With DFT-HSE06, we obtain for Ba2SrHf3O9 (space group No. 123) a calculated VBM–CBM gap of 5.19 eV. Calculations on InGa3N2As2 (space group R3m) (at 8 GPa) with BEEF-vdW (remark: doubtful: the cell's symmetry or starting geometry may have kept it from a lower structure) yield a V/N of 17.3 Å^3/atom. With DFT-HSE06, we obtain for Ga4AlInN6 (space group No. 65) (uniaxial [001] strain of +1.6%) a calculated VBM–CBM gap of 1.39 eV. With SCAN, we obtain for PdAuAg2In6 (space group P2) (on the lattice of PdAuAg2Sn6) a density of states within about 0.2 eV of the Fermi energy of 0.384 states/eV per atom.